Crystal & Case & Method & Remark & Result \\
\hline
bulk InSb (F-43m) in which 3.12% of the indium sites are occupied by calcium (impurity density 4.5×10²⁰ cm⁻³) & periodic impurity array (q = 0), undoped r2SCAN+rVV10 latt. params., w/o SOC & LAK on r2SCAN geometries & not checked against measurements & doped-to-undoped band velocity ratio at the Fermi surface, corrected for supercell band folding 0.87; fraction of spectral weight remaining in the unfolded band at the Fermi surface (FS) 90 %; Ca-derived fraction of the band at the Fermi level EF 1.7 %; Fermi-surface band character from the original atom on the dopant site, before substitution 0.7 % \\
bulk GaP (F-43m) in which 1.56% of the phosphorus sites are occupied by carbon (impurity density 3.9×10²⁰ cm⁻³) & neutral dopants in a periodic supercell, undoped r2SCAN lattice parameters, without SOC & TASK on r2SCAN geometries & not checked against measurements & doped-to-undoped band velocity ratio at the Fermi surface, corrected for supercell band folding 0.98; fraction of spectral weight remaining in the unfolded band at the Fermi surface (FS) 99 %; C-derived fraction of the band at the Fermi level EF 1.4 %; Fermi-surface band character from the original atom on the dopant site, before substitution 1.2 % \\
InAlP2 (P-4m2) with Cd on 12.5% of the Al sites (1.4×10²¹ cm⁻³) & ordered alloy, periodic array of neutral dopants, at the undoped r2SCAN lattice, no spin-orbit coupling & TASK on r2SCAN geometries & not checked against measurements; the band is ill-defined at some k-points; the mass is rough, as the band is strongly mixed & doped-to-undoped band velocity ratio at the Fermi surface, corrected for supercell band folding 1.02 \\
InN:Si (P63mc, [Si] = 2.0×10²¹ cm⁻³, 6.25% of In sites) & neutral dopants in a periodic supercell, undoped r2SCAN lattice parameters, without SOC & HSE06 on r2SCAN geometries & not checked against measurements & doped-to-undoped band velocity ratio at the Fermi surface, corrected for supercell band folding 0.95; fraction of spectral weight remaining in the unfolded band at the Fermi surface (FS) 82 %; Si-derived fraction of the band at the Fermi level EF 2.7 %; Fermi-surface band character from the original atom on the dopant site, before substitution 2.5 % \\
MgZnO2 (Pmc2₁) with 3.12% F substitution for O (1.3×10²¹ cm⁻³) & ordered alloy, periodic array of neutral dopants, site beside 2 Mg and 2 Zn, at the undoped r2SCAN lattice, site symmetry m, no spin-orbit coupling & TASK on r2SCAN geometries & not checked against measurements; another form is close in energy, and other methods may prefer it & doped-to-undoped band velocity ratio at the Fermi surface, corrected for supercell band folding 0.98; fraction of spectral weight remaining in the unfolded band at the Fermi surface (FS) 97 %; F-derived fraction of the band at the Fermi level EF 1.4 %; Fermi-surface band character from the original atom on the dopant site, before substitution 2.1 % \\
bulk GaAs (F-43m) in which 1.56% of the gallium sites are occupied by boron (impurity density 3.4×10²⁰ cm⁻³) & neutral dopants in a periodic supercell, undoped r2SCAN lattice parameters, without SOC & LAK on r2SCAN geometries & not checked against measurements & conduction electron group velocity as a fraction of the undoped band's at the filling level for one electron per dopant atom, corrected for folding by the dopant superlattice 0.98; retained spectral weight (unfolded conduction band, at the level for 1 electron/dopant) 97 %; site-projected CB weight on B (at the filling level for 1 electron/dopant) 3.6 %; percentage contribution of the replaced atom to the undoped conduction band, at the level it would fill to if each dopant gave one electron 0.9 % \\
InAlP2 (P-4m2) containing 1.4×10²¹ Cd atoms/cm³ in place of 12.5% of the In atoms & ordered alloy, periodically repeated neutral dopants, lattice constants fixed at the undoped r2SCAN values, no SOC & r²SCAN & not checked against measurements & doped-to-undoped band velocity ratio at the Fermi surface, corrected for supercell band folding 0.94; fraction of spectral weight remaining in the unfolded band at the Fermi surface (FS) 76 %; Cd-derived fraction of the band at the Fermi level EF 7.2 %; Fermi-surface band character from the original atom on the dopant site, before substitution 2.2 % \\
bulk SiGe (F-43m) in which 3.12% of the germanium sites are occupied by beryllium (impurity density 7.3×10²⁰ cm⁻³) & ordered alloy, periodically repeated neutral dopants, lattice constants fixed at the undoped r2SCAN values, no SOC & TASK on r2SCAN geometries & not checked against measurements & doped-to-undoped band velocity ratio at the Fermi surface, corrected for supercell band folding 0.98; fraction of spectral weight remaining in the unfolded band at the Fermi surface (FS) 85 %; Be-derived fraction of the band at the Fermi level EF 4.7 %; Fermi-surface band character from the original atom on the dopant site, before substitution 1.9 % \\